Calculated properties

hexagonal Co₃Rh₃MoTa (space group P-6m2, hexagonal) by HSE06 hybrid DFT → electronic DOS in a window of about ±0.4 eV centered on the Fermi energy 0.334 states/eV per atom, spin polarization near E_F -15.08 %, largest on-site spin moment 1.978 μB
tetragonal TiMgLi₂O₄(100) (space group I-4m2, tetragonal), 4.0 Å film by HSE06 hybrid DFT → EA 1.31 eV
orthorhombic V₂O₅ (space group Pmmn, orthorhombic), Na-on-vanadium substitution, 1 in 8 by r2SCAN meta-GGA → total magnetic moment per cell 2 μB, largest on-site spin moment 0.853 μB
rhombohedral MoTa₄ (space group R-3m, rhombohedral) by r2SCAN meta-GGA → average volume per atom 17.5 Å^3/atom
trigonal Zn₃NiRh₂ (space group P-3m1, trigonal) by HSE06 hybrid DFT → calculated bandgap energy 0.00 eV
orthorhombic Ni₆PdPt (space group Pmm2, orthorhombic) by DFT (PBEsol) → net magnetization 0.59 μB per atom
cubic MoNaF₆(001) (space group Fm-3m, cubic), 12.5 Å film by r2SCAN meta-GGA (remark: doubtful: the run may have ended in a false, metastable or unconverged electronic or spin state) → surface energy γ 0.01 J m-2
Pd2B (space group Pnnm), (110) surface, 10.4 Å film by r2SCAN meta-GGA → electronic DOS in a window of about ±0.2 eV centered on the Fermi energy 0.272 states/eV per atom